Computed values

- AsO6SnV (No. 149): TASK (remark: not the ground state) net spin moment 0.22 μB per atom
- CsCl-type FeV, -1% biaxial strain parallel to (001): rSCAN (remark: doubtful) net spin moment 0.39 μB per atom [measured: unstrained FeV (CuZn type, Pm-3m): saturation moment per atom = 0.49 μB (0 K, ordered state)]
- Ba3Fe2S6 (No. 139): optPBE-vdW (remark: not the ground state) net spin moment 0.79 μB per atom
- CoNi2 (No. 139), +1% biaxial strain parallel to (001): DFT (PBEsol) net spin moment 0.99 μB per atom
- FeMnV2 (No. 225): DFT (PBEsol) net spin moment 0.10 μB per atom
- FeNi2S4 (No. 12): r2SCAN meta-GGA (remark: doubtful) net spin moment 0.27 μB per atom
- CuNb2O6 (P-1): DFT (PBEsol) (remark: not the ground state) net spin moment 0.11 μB per atom
- MgO3V (No. 63), +1.6% biaxial strain parallel to (100): revTPSS net spin moment 0.20 μB per atom
- MoCo (P4/mmm), on the lattice of MoIr: optB88-vdW net spin moment 0.00 μB per atom
- FePd2Cu (P4/mmm): rev-vdW-DF2 net spin moment 0.87 μB per atom
- TaWV2S8 (Pmm2), +2.4% biaxial strain in the (010) plane: r2SCAN meta-GGA net spin moment 0.21 μB per atom
- FeGaSi (No. 216), fixed FeGaGe cell: PBEsol+SOC net spin moment 0.00 μB per atom
- Fe2Co (P-3m1), +3% biaxial strain in the (0001) plane: r2SCAN meta-GGA net spin moment 2.45 μB per atom
- EuSeSnTe (No. 166): HSE06 hybrid DFT net spin moment 1.75 μB per atom
- L12 Co3Ti (No. 221), under biaxial strain of +2.4% in the (110) plane, other dimensions fixed: WC net spin moment 0.68 μB per atom
- CoTe (No. 194), fixed CrTe cell: optB86b-vdW net spin moment 0.57 μB per atom
- CdLa2O6V (No. 148): M06-SX net spin moment 0.10 μB per atom
- Al2CoTi (No. 123): HSE06 hybrid DFT net spin moment 0.41 μB per atom
- FeGa2Te4 (No. 111): TM (remark: not the ground state) net spin moment 0.57 μB per atom
- MgMnSn (No. 129): HSE06 hybrid DFT net spin moment 1.41 μB per atom
- AlCl6V (No. 148): HSE06 hybrid DFT net spin moment 0.25 μB per atom
- CoNiSi2Zr (No. 119), [001] axis strained uniaxially by -1%: HISS net spin moment 0.33 μB per atom
- magnetite (Fe3O4) (Fd-3m): DFT (PBEsol) net spin moment 0.86 μB per atom [measured: saturation moment per atom = 0.586 μB (inverse spinel, low temperature)]
- AlO3V (No. 148): r2SCAN meta-GGA net spin moment 0.40 μB per atom